First-principles data

Task: estimate the RPBE result for As solute atom in the [001]-tilt Σ5 (210) symmetric grain boundary of bcc Mo (solute coverage of one atom per 0.89 nm²) (remark: the same calculation in r2SCAN missed its lab check).
Answer: lowest segregation energy, referenced to a substitutional site in bulk Mo (negative values favour segregation) -1.48 eV